{"formula": "SnSe", "case": "sheet, +2.25% biaxial strain in its plane", "xc": "DFT-PBE", "energy relative to the unstrained cell [meV/atom]": 6.020, "mean in-plane stress, positive in tension [N/m]": 0.924}
{"formula": "AlInPAs", "sg": "P3m1, No. 156", "case": "+0.5% (0001) biaxial strain", "xc": "SevenNet-0+D3(BJ) (machine-learned potential)", "energy relative to the unstrained cell [meV/atom]": 0.456, "mean in-plane stress, positive in tension [GPa]": 0.607}
{"formula": "ZrHfSi2O8", "sg": "I-4m2, No. 119", "case": "+4.5% shear deformation between [110] and [001]", "xc": "DFT-PBE", "energy relative to the unstrained cell [meV/atom]": 7.254, "shear stress [GPa]": 4.615}
{"formula": "NiCoIr2Si4", "sg": "Pm, No. 6", "case": "+3.6% shear deformation between [001] and [010]", "xc": "MACE-MPA-0 (machine-learned potential)", "energy relative to the unstrained cell [meV/atom]": 6.909, "shear stress [GPa]": 4.580}
{"formula": "Sn3Ge5S4Se4", "case": "isolated sheet, isotropic in-plane strain of +3%", "xc": "PET-MAD-S 1.6 (machine-learned potential)", "remark": "doubtful: it relaxed to a cell whose proportions differ from the given one's by over 8%", "energy relative to the unstrained cell [meV/atom]": 9.467, "mean in-plane stress, positive in tension [N/m]": 2.096}
{"formula": "Hf5C4N", "sg": "R-3m, No. 166", "case": "+3.6% (0001) biaxial strain", "xc": "MACE-MPA-0 (machine-learned potential)", "energy relative to the unstrained cell [meV/atom]": 55.30, "mean in-plane stress, positive in tension [GPa]": 18.08}
{"formula": "Cs4SeS4", "sg": "P-43m, No. 215", "case": "+4.5% (111) biaxial strain, out-of-plane dimension fixed", "xc": "PBEsol+D3(BJ)", "energy relative to the unstrained cell [meV/atom]": 16.47, "mean in-plane stress, positive in tension [GPa]": 1.442}
{"formula": "Ta3Ti3C4N2", "sg": "P4mm, No. 99", "case": "+3.6% shear deformation between [110] and [001]", "xc": "PET-OMat-S (machine-learned potential)", "energy relative to the unstrained cell [meV/atom]": 5.751, "shear stress [GPa]": 4.901}
{"formula": "LaTaN2O", "sg": "Fmmm", "case": "-1% uniaxial strain along [010]", "xc": "DFT-r2SCAN", "energy relative to the unstrained cell [meV/atom]": 1.417, "uniaxial stress, positive in tension [GPa]": -3.284}
{"formula": "Al3Mn6ZrAs3", "sg": "P-6m2, No. 187", "case": "+4.5% (0001) biaxial strain", "xc": "PET-OMat-S (machine-learned potential)", "energy relative to the unstrained cell [meV/atom]": 51.80, "mean in-plane stress, positive in tension [GPa]": 11.25}
{"formula": "ZnMg", "sg": "P63/mmc, No. 194", "case": "under uniaxial strain of -1.2% in the [0001] direction", "xc": "DFT-PBE", "remark": "doubtful", "energy relative to the unstrained cell [meV/atom]": 0.553}
{"formula": "WMoO6", "sg": "I4/mmm", "case": "+1.5% biaxial strain in the (100) plane", "xc": "SevenNet-l3i5 (machine-learned potential)", "energy relative to the unstrained cell [meV/atom]": 7.297, "mean in-plane stress, positive in tension [GPa]": 5.302}
{"formula": "Zn6MgSe7", "sg": "R3m, No. 160", "case": "+1.6% (0001) biaxial strain", "xc": "PET-MAD-S 1.6+D3(BJ) (machine-learned potential)", "energy relative to the unstrained cell [meV/atom]": 4.413, "mean in-plane stress, positive in tension [GPa]": 1.898}
{"formula": "Ga2InP3", "sg": "P3m1, No. 156", "case": "+1.5% (0001) biaxial strain", "xc": "PET-OMAD-S (machine-learned potential)", "energy relative to the unstrained cell [meV/atom]": 4.587, "mean in-plane stress, positive in tension [GPa]": 2.215}
{"formula": "Hf3ZrO8", "sg": "C2/m", "case": "-2% biaxial strain in the (001) plane", "xc": "PET-OMAD-S+D3(BJ) (machine-learned potential)", "energy relative to the unstrained cell [meV/atom]": 8.544, "mean in-plane stress, positive in tension [GPa]": -5.871}
{"formula": "SnGe10Si", "sg": "Pm, No. 6", "case": "+0.75% shear deformation between [001] and [010]", "xc": "PET-OMAD-S (machine-learned potential)", "energy relative to the unstrained cell [meV/atom]": 0.145, "shear stress [GPa]": 0.248}